We ran HSE on a Ga dangling bond back-bonded to three N atoms near the interface of SiO2 on the polar faces of GaN (Ga-face GaN(0001)/SiO2, interface no. 1, 0.7 Å on the GaN side) (remark: one site in one model; one charge is only metastable; this method failed its lab check on Si and SiC) and found that its vertical level above valence band of GaN (charge -1 to 0) is 2.95 eV, its relaxation energy after the vertical transition (charge -1 to 0) is 0.81 eV and its mass-weighted displacement ΔQ between the charge states (0/-1) is 3.0 amu^½ Å.
We ran HSE06 ΔSCF on r2SCAN+rVV10 geometries on an N atom (bonded to 2 H and C, and to Al of the surface) of intact adsorbed BuNH2 on a-Al2O3 (7.2 OH/nm²) (coverage 0.90 × 10¹⁴ cm⁻²) (remark: one small patch, and a learned potential made the glass; the surface is metastable, as it has a lower form) and found that its core-level N 1s binding energy (from the vacuum level of the adsorbate-free surface, calibrated to one measured line) is 406.09 eV.
We ran HSE06 (relaxed in HSE06) on the N dopant at the O site of amorphous In-Zn-O with cation ratio In:Zn = 1:5 (O site, first-shell Zn at 1.94, 1.94, 2.03 and 2.14 Å in the undefected cell) (remark: a learned potential made the glass; not checked against measurements, and a related check on crystals missed; one site in one model) and found that its reaction energy of filling the O vacancy (negative if favourable) (from ½N2, charge 0 when empty and -1 when filled, Fermi level at the conduction band minimum) is 1.23 eV and its reaction energy of filling the O vacancy (negative if favourable) (from ½N2, charge +2 when empty and -1 when filled, Fermi level at the conduction band minimum) is 1.91 eV.
When TaCl5 adsorbed on a full inhibitor layer of (dimethylamino)trimethylsilane (bound by SiMe3(NMe2) → SiC5H14N* + ½ H2; 2.0 per nm²), less one molecule per cell, on pristine W(110) (1.48 nm² surface unit cell, gas-phase pressure of 10 Pa) is calculated with transition-state theory on r2SCAN+rVV10 (remark: not checked against measurements; with estimated vibrations), the log10 of the equilibrium fractional coverage by the intact molecule, ignoring reactions (400 °C) is 0.0.
We ran r2SCAN+rVV10 on the etch step (*O)SiF3 + H2O(g) → *OH + SiF3(OH)(g) (H2O breaking the last Si-O back bond; once the site has reacted with 2 HF) on a-SiO2 with 4.1 OH/nm² (one Si at the site coordinated before the step to F at 1.56, 1.57 and 1.57 Å and O at 1.60 Å, 1.45 nm² simulation cell) (remark: not checked against measurements; a better way to the gas may need less; one patch of a glass that a learned potential made; one site of one small amorphous model; the surface is metastable, as it has a lower form) and found that its desorption energy of the gaseous product is 0.77 eV.
We ran r2SCAN+rVV10//rev-vdW-DF2 on the elementary step SiF3* → SiF2* + F* on the Si-terminated (011) surface of IrSi (axes b < a < c) (remark: not checked against measurements) and found that its reaction energy (each species adsorbed separately) is -0.55 eV.
When the transition state in the aqueous cleavage of the Si-O bond of Si(CH3)3-OSi(CH3)3 by water (3 further explicit waters, in pure water, direct path with no adduct; at this point: Si-O forms, Si-O breaks and 4 H transfers) is calculated with B3LYP-D4/C-PCM, the Si-O distance (bond to the leaving group) is 1.910 Å, the magnitude of the imaginary frequency is 254 cm-1, the Si-O distance (forming bond) is 1.915 Å and the angle between the forming bond and the bond to the leaving group is 169 degrees.
We ran HSE06 on r2SCAN geometries on InAs (F-43m) with Se on 6.25% of the As sites (1.1×10²¹ cm⁻³) (periodic array of neutral dopants, at the undoped r2SCAN+rVV10 lattice, no spin-orbit coupling) (remark: this method missed its lab check) and found that its theoretical change in the band gap on doping (between the host-like band edges) is -0.049 eV.
We ran ωB97X-D3(BJ) on gaseous VOCl2⁺ (singlet, cation of: dichlorooxovanadium) and found that its V-O distance is 1.513 Å, its V-Cl distance (center to ligand) is 2.063 Å, its Cl-V-Cl angle is 113 degrees and its Cl-V-O angle is 109 degrees.
We ran r²SCAN on In3Au3Sr (space group Pmmn) (r2SCAN-optimized geometry with lattice parameters a < b < c) and found that its ballistic conductance per area (across the (111) plane) is 0.447 ×10¹⁵ S/m².
When Al(CH3)2Cl adsorbed on Al-terminated θ-CuAl2(001) precovered with 8.2 Cl per nm² (1.46 nm² cell) is calculated with rev-vdW-DF2 (remark: the surface itself rearranges), the net Bader charge on the adsorbate is 0.01 e, the work function change on adsorption is -0.01 eV and the highest harmonic wavenumber of the adsorbate is 3028 cm-1.
When O vacancy in the vicinity of the a-InGaZnO4/a-HfO2 interface (in the amorphous InGaZnO4, 6.3 Å away from interface 1) is calculated with TASK (remark: one site in one model; a metastable level in HSE06; the glass itself may hold the carrier; a nearby site is lower; a lower state of another sort isn't counted; a lower structure may be missing; the same calculation in HSE06 missed its lab check), the transition level above valence band of amorphous InGaZnO4 (+2/+1) is 2.23 eV.